First-principles data

We ran r²SCAN+rVV10//rev-vdW-DF2 on the reaction MoO2F2* → MoOF2* + O* on Mo(110) precovered with 23.2 B per nm² (1.12 nm² cell) (remark: the same calculation in rev-vdW-DF2 missed its lab check on clean surfaces' barriers) and found that its activation barrier from the adsorbed reactant is 0.75 eV.
When the loss of one O atom from adsorbed CCO to the Rh(211) surface, leaving C2* and O*, at a CHC precoverage of 3.7 per nm² (lateral cell area: 1.07 nm²) is calculated with optB88-vdW//rev-vdW-DF2 (remark: the same calculation in rev-vdW-DF2 missed its lab check on clean surfaces' barriers; the barrier may be too high, as the path starts above the reactants' lowest state; the layer rearranges into a higher form than its reference, and a lower one may exist), the activation barrier from the adsorbed reactant is 2.64 eV, the reverse activation barrier from the separately adsorbed products is 1.42 eV and the energy of the transition state less that on the clean surface, both relative to the gas is 1.15 eV.